Calculations on ZrSSe (space group P3m1) with optB88-vdW yield a ΔEf of -1.6 eV/atom.

Calculations on CuCo2Ni (space group P4/mmm) with optB88-vdW yield a ΔEf of 0.1 eV/atom.

With DFT (PBEsol), we obtain for BaSnS2 (space group #166) a ΔEf of -1.2 eV/atom.

Calculations on Cr2Fe2C (space group #123) with vdW-DF (remark: doubtful) yield a ΔEf of 0.2 eV/atom.

With DFT (r2SCAN), we obtain for Au5Sn (space group R32) (remark: doubtful: it includes the strain energy of another functional's geometry) a ΔEf of 0.0 eV/atom. As measured, it has a formation enthalpy of -34.8 kJ/mol (ζ′, hcp).

With MACE-MPA-0 (machine-learned potential), we obtain for WTaNbC3 (space group #156) a ΔEf of -0.3 eV/atom.

Calculations on AgAu2Pt (space group F-43m) with DFT (PBE) (remark: doubtful: it includes the strain energy of another functional's geometry) yield a ΔEf of 0.1 eV/atom.

Calculations on ZnCo2Ge (space group #225) with DFT (PBE) yield a ΔEf of -0.1 eV/atom.

Calculations on KLaHf2O6 (space group #121) with DFT (r2SCAN) yield a ΔEf of -3.5 eV/atom.

With PBE+U, we obtain for SrFeNiO4 (space group #8) a ΔEf of -1.8 eV/atom.

With DFT (LDA), we obtain for ZnIn6SnN8 (space group #156) (remark: doubtful: it includes the strain energy of another functional's geometry) a ΔEf of -0.3 eV/atom.

Calculations on Ti3Pb (space group #194) with LAK (remark: doubtful: it includes the strain energy of another functional's geometry) yield a ΔEf of 0.1 eV/atom.

Calculations on Ni2InSb (space group #225) with DFT (LDA) (remark: doubtful: it includes the strain energy of another functional's geometry) yield a ΔEf of 0.0 eV/atom.

Calculations on RuCo3GeSi3 (space group #146) with DFT (PBEsol) yield a ΔEf of -0.6 eV/atom.

Calculations on Al4Hf2C5 (space group R-3m) with r2SCAN+SOC (remark: doubtful: it includes the strain energy of another functional's geometry) yield a ΔEf of -0.6 eV/atom.

With DFT (r2SCAN), we obtain for Pb2HfZrO6 (space group #107) a ΔEf of -2.8 eV/atom.

With DFT (r2SCAN), we obtain for SrCaSn2O6 (space group #51) (Pmma ordering, 67% unlike pairs) a ΔEf of -2.5 eV/atom.

Calculations on AgCu2Sn (space group #6) with DFT (r2SCAN) yield a ΔEf of 0.1 eV/atom.

Calculations on Ca2RuNbO6 (space group #87) with SCAN (remark: doubtful: it includes the strain energy of another functional's geometry) yield a ΔEf of -2.7 eV/atom.

Calculations on LaTiNO2 (space group #51) with MACE-MPA-0 (machine-learned potential) yield a ΔEf of -2.8 eV/atom.

With DFT (LDA), we obtain for Ge2Si4C (space group #8) a ΔEf of 0.2 eV/atom.

Calculations on Cu4In3Sn (space group #25) with DFT (PBE) yield a ΔEf of 0.0 eV/atom.

With DFT (PBEsol), we obtain for RbTa2O5 (space group Cmmm) a ΔEf of -2.7 eV/atom.

Calculations on ZrSi6C4Ge3 (space group R3m) with MACE-MPA-0 (machine-learned potential) yield a ΔEf of 0.0 eV/atom.